Calculated properties

According to LAK on r²SCAN geometries, a Zn atom (bonded to 4 O at 1.92 to 2.02 Å) (the higher in coupling of 2 such) in a-InZnO (In:Zn = 1:5) (undefected host, quenched structure no. 5) (remark: such values missed their lab check; a learned potential made the glass) has a quadrupole coupling C_Q of ⁶⁷Zn of -14.9 MHz.

At the LAK on r²SCAN geometries level, a Zn atom (bonded to 4 O; 3.96 Å from the defect) at an O vacancy holding one H (charge -1; as H on metal; the missing O was bonded to 2 Ga and 1 Zn; nearest metals Ga at 1.4 Å, Ga at 1.6 Å, Zn at 1.7 Å, Zn at 3.2 Å and Zn at 3.3 Å) in a-GaZnO (Ga:Zn = 1:5) (remark: such values missed their lab check; a learned potential made the glass; it may ionize in a larger cell; metals trap two of the electrons, and in HSE06 such forms are almost never as stable as charge +1; the sign means little, as η is near 1) shows a quadrupole coupling C_Q of ⁶⁷Zn of -22.6 MHz.